[PBEsol on HSE06 geometries] MgO, N on the O site neighboring the Mg vacancy, charge -2, spin 1/2, about C4v symmetry, nucleus: N with 5 Mg at 2.09 to 2.10 Å, part of the defect and with the most spin: a_iso(¹⁴N) = 20.1 MHz, dipolar hyperfine coupling T of ¹⁴N (A∥ = A_iso + 2T) = 34.6 MHz, quadrupolar coupling constant CQ for nitrogen-14 = 6.29 MHz, integrated spin magnetization in the atom's Voronoi volume = 0.789 electrons
[rev-vdW-DF2] AlH3(N(CH3)3) adsorbed on Al-terminated θ-CuAl2(001) precovered with 8.2 Cl per nm², 1.46 nm² cell (remark: this method missed its lab check on clean surfaces; the surface itself rearranges): adsorbate binding energy (negative = attractive) = -2.10 eV
[transition-state theory on rev-vdW-DF2//r2SCAN+rVV10] Si(111) with one Cl on each top Si atom, etch step (*Si)SiCl3 → *SiCl + SiCl2(g) (SiCl2 leaving; once the site has reacted with 2 HCl), 1.15 nm² cell (remark: r2SCAN+rVV10 missed its lab check on barriers; includes the strain of a crowded layer): log10(k/s⁻¹) for barrier crossing at 25 °C = 9.0, log10(k/s⁻¹) for barrier crossing at 250 °C = 11.0, log10(k/s⁻¹) for barrier crossing at 600 °C = 12.0
[HSE06] Gd-substituted wurtzite Al0.83Sc0.17N (4.17% cation-site substitution), stress-free, one quasi-random Al38Sc8Gd2N48 cell, single domain (remark: not checked against measurements): second-order elastic constant C11 = 331 GPa, second-order elastic constant C12 = 142 GPa, second-order elastic constant C13 = 125 GPa, second-order elastic constant C33 = 274 GPa, second-order elastic constant C44 = 102 GPa